DFT results

Task: estimate the PBEsol result for Al2NP (P3m1, trigonal) (remark: doubtful: the result may have an error that comes from the set-up or the analysis).
Answer: mean distance between the Al site and its first-shell neighbors 2.119 Å